DFT results

HISS predicts that Cd2Si2AsN3 [C2] (remark: doubtful: it includes the strain energy of another functional's geometry) has an energy of mixing from CdSiAs2 and CdSiN2 in the I-42d structure of 151.8 meV/atom.
hybrid DFT (HSE06) predicts that As3Cd2NSi2 [C2, monoclinic] (remark: doubtful: it includes the strain energy of another functional's geometry) has an energy of mixing from CdSiAs2 and CdSiN2 in the I-42d structure of 108.0 meV/atom.
DFT (LDA) gives AsCdNSi [I212121, orthorhombic] (remark: doubtful: it includes the strain energy of another functional's geometry) an energy of mixing from CdSiAs2 and CdSiN2 in the I-42d structure of 199.0 meV/atom.